First-principles data

According to DFT (r2SCAN), amorphous InGaZnO₄ with one O atom replaced by N (on O site, pre-defect bond distances to Ga/Zn/In = 1.89/2.02/2.18 Å) (remark: a learned potential made the glass; not checked against measurements, and a related check on crystals missed; one site in one model) has an energy of the oxygen vacancy filling reaction with half a molecule of N₂ (defect charge 0 unfilled and -1 filled, Fermi level at the conduction band minimum, negative if favoured) of -0.43 eV and an energy of the oxygen vacancy filling reaction with half a molecule of N₂ (defect charge +2 unfilled and -1 filled, Fermi level at the conduction band minimum, negative if favoured) of 0.18 eV.